Calculations on a H interstitial next to a Sc substitutional on Hf in monoclinic hafnia (charge -1, spin 1/2, about C1 symmetry, nucleus: Hf with 7 O at 2.08 to 2.24 Å, 3.34 Å from the atom with the most spin) with DD-PBE0 on HSE06 geometries (remark: this charge is never the stable one) yield a net spin on the atom (in its Voronoi cell) of 0.115 electrons.
Calculations on one impact of a neutral 50 eV Ar atom on CH3/Si(111) at full coverage, one CH3 per surface Si atom (normal incidence (θ = 0°), target point 0.1 Å from the highest Si atom, passing 0.96 Å from H 2.3 Å above the top and 0.99 Å from H 2.3 Å above the top, slab held at 0 K, depth below the uppermost host atom (negative values above it)) with r2SCAN molecular dynamics (remark: one trajectory, not a mean) yield a kinetic energy of the slab (at 0.8 fs) of 0.00 eV, a kinetic energy of the slab (at 5 fs) of 0.00 eV, a kinetic energy of the slab (at 9.2 fs) of 0.10 eV, a kinetic energy of the slab (at 13.7 fs) of 3.19 eV, a kinetic energy of the slab (at 14.7 fs) of 4.99 eV and a kinetic energy of the slab (at 19.7 fs) of 12.03 eV.
With r2SCAN meta-GGA, we obtain for a Ga atom (bonded to 4 O; to 5 O without the defect; 3.78 Å from the defect) at interstitial H (charge -1; as a hydroxyl; nearest metals Ga at 2.3 Å, Zn at 2.5 Å, In at 2.6 Å, Ga at 3.1 Å and In at 3.1 Å) in amorphous In-Ga-Zn-O (In:Ga:Zn = 2:3:1) (remark: such values missed their lab check; a learned potential made the glass; metals trap two of the electrons, and in HSE06 such forms are almost never as stable as charge +1; includes a lasting rearrangement of the glass) a quadrupole coupling C_Q of ⁷¹Ga of 19.7 MHz and a field-gradient asymmetry η of 0.34.
With optB88-vdW//rev-vdW-DF2, we obtain for SiI3OCH3 adsorbed on Si-terminated ZrSi2(021) (axes c < a < b) (remark: the same calculation in rev-vdW-DF2 missed its lab check) an adsorption energy (negative if bound) of -0.97 eV and a formation energy (against CH4(g), H2O(g), SiH4(g), HI(g) and H2(g)) of -2.86 eV.